Computed values

Within binary-encounter-Bethe (BEB) theory on Hartree-Fock orbitals with an ωB97M-V threshold, gaseous MoO2EtCl (name: chloro(ethyl)dioxomolybdenum) (remark: not checked against measurements; Hartree-Fock's electronic state may differ from DFT's) is found to have an electron-impact ionization rate constant (Maxwellian EEDF, T<sub>e</sub> = 2 eV) of 1.3e-16 m³/s, an electron-impact ionization rate constant (Maxwellian EEDF, T<sub>e</sub> = 3 eV) of 1.5e-15 m³/s, an electron-impact ionization rate constant (Maxwellian EEDF, T<sub>e</sub> = 5 eV) of 1.3e-14 m³/s and an electron-impact ionization rate constant (Maxwellian EEDF, T<sub>e</sub> = 10 eV) of 8e-14 m³/s.